We ran HSE06 hybrid DFT on Cr1 F6 Tl1 (space group R-3) (on the lattice of MoTlF6) and found that its maximum spin magnetic moment on a single atom is 1.038 μ_B.
We ran r2SCAN meta-GGA on Cu1 O8 V3 (space group C2/m) (+0.5% biaxial strain in the (010) plane) (remark: doubtful) and found that its maximum spin magnetic moment on a single atom is 0.741 μ_B, its strain energy is 0.206 meV per atom, its average in-plane stress (tensile positive) is 0.531 GPa, its near-Fermi-level density of states (DOS, window half-width ≈ 0.4 eV) is 0.269 states/eV per atom and its electron spin polarization in an energy window around E_F is 25.09 %.